DFT results

Task: estimate the rVV10 result for the gallium aluminum antimonide Ga2AlSb3 [Cm] (remark: doubtful: the gap is so narrow that the bands may be crossed or inverted).
Answer: calculated Eg 0.1 eV

Task: estimate the r²SCAN result for the titanium vanadium tungsten nitride TiV2W3N6 [Imm2].
Answer: volume per atom 10 Å3/atom

Task: estimate the GFN1-xTB (tight binding) result for aluminum replacing silicon (3-fold site) in Si2CGe [Pmn2_1] (doped with 25% aluminum).
Answer: electronic DOS in a window of about ±0.4 eV centered on the Fermi energy 0.092 states/eV per atom

Q: What does HSE06@PBE give for the (11-20) surface of NaBiSSe [R3m] (6.2 Å film)?
A: The IP is 5.2 eV.

Task: estimate the GGA-PBE result for the (110) facet of Zn3SO2 [Cmc2_1] (15.5 Å thin film).
Answer: IP 6.3 eV

Task: estimate the GGA-PBE result for Al5As2PSb2 [C2].
Answer: hole effective mass (harmonic mean over directions) 0.250 m_0 and alloy formation enthalpy from the C2 parent compounds Al5As3Sb2 and Al5P3Sb2 0.776 meV atom⁻¹

Task: estimate the MACE-MPA-0 (machine-learned potential) result for the (11-20) facet of wurtzite CdTe [P6_3mc] (6.9 Å thin film).
Answer: E_surf 0.2 J m⁻²

Task: estimate the GGA-PBEsol result for a two-dimensional structure of Ga6Te2SeS3 (remark: doubtful).
Answer: E_vac − E_CBM 4.4 eV

Task: estimate the r²SCAN result for a two-dimensional structure of ZrSn2Se3S3.
Answer: electron effective mass 0.58 m_0

Task: estimate the WC result for K4IBr2Cl [I4/mmm].
Answer: electron effective mass 0.33 m_0

Q: What does PET-OMat-S (machine-learned potential) give for gallium replacing tin (site 1 of 2) in beryllium cadmium tin phosphide BeCdSn2P4 [I-4] (1 in every 8 substituted)?
A: The substitution energy is -0.3 eV.

Task: estimate the MACE-MPA-0 (machine-learned potential) result for the gallium aluminum nitride Ga2AlN3 [Imm2].
Answer: heat of formation -0.8 eV atom⁻¹

Q: What does LDA give for the (001) facet of tungsten chromium silicide WCr2Si6 [C222] (6.4 Å thin film) (remark: doubtful)?
A: The WF is 4.6 eV.

Task: estimate the WC result for the (100) facet of manganese vanadium oxide MnVO4 [Pmn2_1] (7.2 Å thin film).
Answer: WF 5.5 eV

Q: What does RPBE give for the (010) facet of scotlandite (PbSO3) (5.3 Å thin film)?
A: The E_vac − E_CBM is 2.5 eV.

Q: What does WC give for Ca2TiSnO6 [R3] (remark: doubtful: it includes the strain energy of another functional's geometry)?
A: The alloy formation enthalpy from the R-3 parent compounds CaTiO3 and CaSnO3 is 26.94 meV atom⁻¹.

Task: estimate the GGA-PBE result for the titanium osmium phosphide TiOsP [P31m].
Answer: electronic DOS in a window of about ±0.4 eV centered on the Fermi energy 0.615 states/eV per atom

Task: estimate the SevenNet-0 (machine-learned potential) result for Pb5Se2Te3 [C2/m].
Answer: volume per atom 33 Å3/atom

Task: estimate the PET-MAD-S 1.6+D3(BJ) (machine-learned potential) result for a sheet of Sn4SeS7.
Answer: heat of formation -0.5 eV atom⁻¹

Task: estimate the r²SCAN result for TaNbCN [P3m1].
Answer: lattice constant a 3.024 Å, length of lattice vector c 5.499 Å, ρ_calc 11.43 g/cm3, average nearest-neighbour interatomic distance 2.209 Å and min. internuclear distance 2.198 Å

Q: What does r²SCAN give for the (010) facet of tantalum niobium oxide TaNbO5 [P2_1/m] (7.7 Å thin film)?
A: The E_vac − E_CBM is 4.0 eV.

Q: What does PET-OMAD-S (machine-learned potential) give for the (010) facet of Si3GeSn2 [Cm] (8.2 Å film with H-terminated surfaces)?
A: The excess energy per unit surface area vs. the bulk and free H2 molecules is 0.197 J m⁻².

Task: estimate the GGA-PBEsol result for the (100) facet of HgZn2SeTe2 [Imm2] (6.4 Å thin film).
Answer: IP 5.2 eV

Task: estimate the GGA-PBE result for the (11-20) surface of MnTe [P63/mmc] (8.4 Å film) (remark: not the ground state).
Answer: average nearest-neighbour interatomic distance 2.759 Å, slab thickness d between the centres of the outermost atoms 6.950 Å and min. internuclear distance 2.730 Å